Compound  Symmetry  System  Method  Remark  Result
Sn6Te3Se2  C2/m  -  MS0  -  near-Fermi-level density of states (DOS, window half-width ≈ 0.4 eV) 0.366 states/eV per atom
Zr4AlC2Sb  P-6m2  neutral point defect Va_C, 32-atom cell  PBEsol  -  near-Fermi-level density of states (DOS, window half-width ≈ 0.4 eV) 0.486 states/eV per atom
MgSc5Cu3Ni3  Imm2  -  HSEsol  -  near-Fermi-level density of states (DOS, window half-width ≈ 0.4 eV) 0.510 states/eV per atom
Cu5Sn  F-43m  point defect Zn_Sn, 1 in 4  PBEsol  -  near-Fermi-level density of states (DOS, window half-width ≈ 0.4 eV) 0.385 states/eV per atom
CaRuBN  P4/nmm  point defect P_N, 1 in 8  HSE06  -  near-Fermi-level density of states (DOS, window half-width ≈ 0.4 eV) 0.245 states/eV per atom
ScTi2Ru3  P4/mmm  point defect Ni_Ru (next to 6 Ru and 8 Ti), 1 in 12  PBEsol  -  near-Fermi-level density of states (DOS, window half-width ≈ 0.4 eV) 0.382 states/eV per atom
V3Mo2Pd  P4/mmm  neutral point defect Mo_V (next to 8 Mo and 6 V), 24-atom cell  WC  -  near-Fermi-level density of states (DOS, window half-width ≈ 0.4 eV) 1.036 states/eV per atom
La5InTe4  I4/m  -  r²SCAN+D4  -  near-Fermi-level density of states (DOS, window half-width ≈ 0.4 eV) 0.489 states/eV per atom
Fe3Si  Fm-3m  Cu substituting for Si, 1 in 8  MGGAC  -  near-Fermi-level density of states (DOS, window half-width ≈ 0.4 eV) 0.747 states/eV per atom; spin polarization ratio near the Fermi energy -47.85 %; total spin magnetic moment of the cell 54.06 μB; maximum atom-resolved spin moment 2.581 μB
In3Al6B2C  C2/m  -  PBEsol  -  near-Fermi-level density of states (DOS, window half-width ≈ 0.4 eV) 0.322 states/eV per atom; Hill-averaged shear modulus GH 29.60 GPa; Young's modulus (Voigt–Reuss–Hill average) 77.71 GPa; Voigt-Reuss-Hill Poisson ratio ν_VRH 0.313; polycrystalline longitudinal sound velocity 5.000 km s⁻¹; transverse wave speed cT in a polycrystalline solid 2.610 km s⁻¹
EuIrAl4Si2  P4/mmm  point defect Mn_Ir, 1 in 4  PBEsol  doubtful  near-Fermi-level density of states (DOS, window half-width ≈ 0.4 eV) 0.674 states/eV per atom; total spin magnetic moment of the cell 27.78 μB
BaZnGa2Al  I-4m2  neutral point defect Va_Ba, 25-atom cell  r2SCAN  -  near-Fermi-level density of states (DOS, window half-width ≈ 0.4 eV) 0.363 states/eV per atom
ScPdNiSi3  C2/m  point defect Pt_Pd, 1 in 8  HSE06  -  near-Fermi-level density of states (DOS, window half-width ≈ 0.4 eV) 0.287 states/eV per atom
Ti5Rh3  P63/mcm  point defect Mo_Ti (8-fold site), 1 in 20  rev-vdW-DF2  -  near-Fermi-level density of states (DOS, window half-width ≈ 0.4 eV) 1.176 states/eV per atom
YScRhPt  P4mm  -  PBEsol  -  near-Fermi-level density of states (DOS, window half-width ≈ 0.4 eV) 0.564 states/eV per atom
NiAgCu2  I4/mmm  neutral point defect H_i, 32-atom cell  HSE06  -  near-Fermi-level density of states (DOS, window half-width ≈ 0.4 eV) 0.261 states/eV per atom
LaGe3  R-3m  point defect Si_Ge (12-fold site), 11.1% Si  r2SCAN  -  near-Fermi-level density of states (DOS, window half-width ≈ 0.4 eV) 0.399 states/eV per atom
BaCuAs  P63/mmc  neutral point defect As_Cu, 24-atom cell  HSE06  -  near-Fermi-level density of states (DOS, window half-width ≈ 0.4 eV) 0.099 states/eV per atom
Mg2Rh5GaB2  P4/mbm  point defect Cd_Ga, 1 in 4  LDA  -  near-Fermi-level density of states (DOS, window half-width ≈ 0.4 eV) 0.314 states/eV per atom
RbIn4  I4/mmm  neutral point defect Va_In (5-fold site), 25-atom cell  GAM  -  near-Fermi-level density of states (DOS, window half-width ≈ 0.4 eV) 0.428 states/eV per atom
Ca3Rh8In  R3m  Pt substituting for Rh (site 2 of 4), 1 in 32  r2SCAN  -  near-Fermi-level density of states (DOS, window half-width ≈ 0.4 eV) 0.915 states/eV per atom
CaF2-type NiSi2  -  point defect Zr_Ni, 1 in 8  r²SCAN+rVV10  -  near-Fermi-level density of states (DOS, window half-width ≈ 0.4 eV) 0.354 states/eV per atom
TiMoAlN  P-3m1  -  SG4  -  near-Fermi-level density of states (DOS, window half-width ≈ 0.4 eV) 0.622 states/eV per atom
α-Ti  P63/mmc  Sr substituting for Ti, 2.08% Sr  HSE06  -  near-Fermi-level density of states (DOS, window half-width ≈ 0.4 eV) 0.698 states/eV per atom